Computed values

Br-terminated Si(100)-(2×1) (one Br per dimer atom), one impact of a neutral 50 eV Ar atom, incident at 75° from the normal, on a line that passes 1.68 Å from Br 2.1 Å above the top and 0.29 Å from Br 2.1 Å above the top, slab at 0 K, depths below the host's highest atom, negative above it by r2SCAN molecular dynamics (remark: one trajectory, not a mean) → change in potential energy ΔU at t = 124.9 fs 1.04 eV, change in potential energy ΔU at t = 167.4 fs 1.39 eV